First-principles data

We ran r2SCAN+rVV10 on Ag₂CuSbSe₄ in I4̄2m and found that its states at the Fermi level per eV per atom of its element (Ag 4d) is 0.055, its states at the Fermi level per eV per atom of its element (Cu 3d) is 0.13, its states at the Fermi level per eV per atom of its element (Sb 5s) is 0.065, its states at the Fermi level per eV per atom of its element (Sb 5p) is 0.013 and its states at the Fermi level per eV per atom of its element (Se 4p) is 0.16.
When ScZr₂AuN in P4/mmm is calculated with r2SCAN, the states at the Fermi level per eV per atom of its element (Sc 3d) is 0.32, the states at the Fermi level per eV per atom of its element (Zr 4d) is 0.51, the states at the Fermi level per eV per atom of its element (Au 5d) is 0.098 and the states at the Fermi level per eV per atom of its element (N 2p) is 0.037.
We ran r2SCAN on Pd₈As₂Te in C2/m and found that its states at the Fermi level per eV per atom of its element (Pd 4d) is 0.28, its states at the Fermi level per eV per atom of its element (As 4s) is 0.071, its states at the Fermi level per eV per atom of its element (As 4p) is 0.40, its states at the Fermi level per eV per atom of its element (Te 5s) is 0.10 and its states at the Fermi level per eV per atom of its element (Te 5p) is 0.48.
When Ba₂MgPt₄In₃ in P4̄m2 is calculated with r2SCAN, the states at the Fermi level per eV per atom of its element (Ba 5d) is 0.46, the states at the Fermi level per eV per atom of its element (Pt 5d) is 0.25, the states at the Fermi level per eV per atom of its element (In 5s) is 0.099 and the states at the Fermi level per eV per atom of its element (In 5p) is 0.58.